Computed values

Within LDA, ZrVNi<sub>2</sub>Ge<sub>4</sub> [P4mm] (remark: doubtful: it includes the strain energy of another functional's geometry) is found to have an enthalpy of formation of -0.45 eV per atom.
Within HSE06, Cs2AgI [R3m] is found to have an enthalpy of formation of -0.80 eV per atom.
Sr<sub>2</sub>PdGa<sub>3</sub> [Pmm2] was studied in HSE06 (remark: doubtful: it includes the strain energy of another functional's geometry), where its enthalpy of formation equals -0.59 eV per atom.
AsPTe<sub>3</sub> [Cm] was studied in PET-OMat-S+D3(BJ) (machine-learned potential), where its enthalpy of formation equals 0.05 eV per atom.